Task: estimate the PBEsol ΔSCF on r²SCAN+rVV10 geometries result for a surface Hf atom (bonded to 5 F and O, and to N of the adsorbate; 1.7 Å below the adsorbate-free surface's top heavy atom) beside intact adsorbed N2H4 on amorphous HfO2 bearing 6.7 fluorine atoms per square nanometer (adsorbate coverage of 0.84 per nm²) (remark: its lab check passed, but had no case like this; one small patch, and a learned potential made the glass; the surface is metastable, as it has a lower form; its calibration, in a metal, may not carry over; a bond of the surface opens; less sure for a transition metal in a compound).
Answer: core-level Hf 4f7/2 binding energy (from the vacuum level of the adsorbate-free surface, calibrated to one measured line) 22.79 eV

Q: What does rev-vdW-DF2 give for Co(CO)2 adsorbed on a silicon-terminated CoSi2(111) slab precovered with 2.7 cobalt atoms per nm² (slab area 1.12 × 10⁻¹⁴ cm² per cell) (remark: this method missed its lab check on clean surfaces; the program warned about an electronic state)?
A: The formation energy (against Co(s), CH4(g), H2O(g) and H2(g)) is 2.30 eV and the change in adsorption energy from the clean surface (positive if weaker) is 0.18 eV.

Task: estimate the r²SCAN+rVV10 on r²SCAN geometries result for aluminum interstitial in amorphous La2O3 (q = +3, mean over supercells) (remark: not checked against measurements; a learned potential made the glass; may be too low, as a lower state was found; the glass settles at the lowest site, which raises the barrier; a lower path may be missing; a saddle is unconfirmed).
Answer: barrier to migrate 10 Å from its lowest site 4.48 eV

Task: estimate the r²SCAN on HSE06 geometries result for C on N's site next to O on N's site in BN (space group F-43m) (charge +1, spin 1/2, about C1 symmetry, nucleus: N with 4 B at 1.56 to 1.59 Å, 2.5 Å from the atom with the most spin).
Answer: quadrupole coupling eQVzz/h of ¹⁴N 0.43 MHz and net spin on the atom (in its Voronoi cell) 0.063 electrons

Task: estimate the TASK result for interstitial O near the interface of Al2O3 on As-terminated In0.5Ga0.5As(001) (0.2 Å into the In0.5Ga0.5As from interface 1, the upper As-terminated (001) face of In0.5Ga0.5As against Al2O3, bonded to 1 Al + 1 As at charge +2, bonded to 1 Al + 1 As at charge 0) (remark: one site in one model; one charge is only metastable; includes a wider rearrangement of the stack; the same calculation in HSE06 missed its lab check).
Answer: transition level above valence band of In0.5Ga0.5As (+2/+1) -0.13 eV, transition level above valence band of In0.5Ga0.5As (+2/0) -0.16 eV and transition level above valence band of In0.5Ga0.5As (+1/0) -0.19 eV

Q: What does HSE06 ΔSCF on r²SCAN+rVV10 geometries give for a C atom (bonded to H and 2 C; one of 6 alike) of intact adsorbed Mg(EtCp)2 on hydroxylated α-Al2O3(0001), with 15.3 bridging OH per nm² (coverage 0.73 per nm²) (remark: its lab check passed, but had no case like this; partly dissociated, with a bond stretched by over 18%)?
A: The core-level C 1s binding energy (from the vacuum level of the adsorbate-free surface, calibrated to one measured line) is 286.76 eV.

Q: What does PBEsol + non-self-consistent spin-orbit coupling on rescaled r²SCAN geometries give for a freestanding 4.01 nm thick membrane with (110) surface orientation, made of RuAl (space group Pm-3m, no. 221) (19-monolayer film, J ∥ [1-10], 300 K) (remark: not checked against measurements; a slightly lower magnetic state may exist)?
A: The ballistic conductance per width (Fermi level shifted by -0.2 eV) is 49.3 G₀/nm, the ballistic conductance per width (Fermi level shifted by -0.1 eV) is 47.8 G₀/nm, the ballistic conductance per width (Fermi level shifted by +0.1 eV) is 43.1 G₀/nm and the ballistic conductance per width (Fermi level shifted by +0.2 eV) is 38.8 G₀/nm.

Task: estimate the r²SCAN+rVV10 result for the etch step (*Ge)2(*GeH)Ge(CH3) + H2O(g) → (*Ge)2Ge(CH3)(OH) + *GeH2 (H2O breaking the Ge-Ge dimer bond) on Ge(100)-(2×1), with one H on each dimer atom (1.28 nm² cell).
Answer: Ge-O distance at the transition state (a bond that the reaction forms) 2.23 Å, Ge-H distance at the transition state (a bond that the reaction forms) 2.23 Å, O-H distance at the transition state (a bond that the reaction breaks) 1.00 Å and Ge-Ge distance at the transition state (a bond that the reaction breaks) 3.40 Å